{"compound": "pristine Mo(110)", "system": "surface Mo atom (bonded to 10 Mo, and to O of the adsorbate; 0.2 Å above the adsorbate-free surface's top heavy atom; one of 3 alike) beside intact adsorbed Hf(OMe)4, adsorption density 0.89 nm⁻²", "method": "RPBE ΔSCF on r²SCAN+rVV10 geometries", "remark": "its lab check passed, but had no case like this", "core-level Mo 3d5/2 binding energy (from the Fermi level, calibrated to one measured line) [eV]": 227.95, "core-level Mo 3d5/2 binding-energy shift (relative to the substrate's own line) [eV]": 0.05}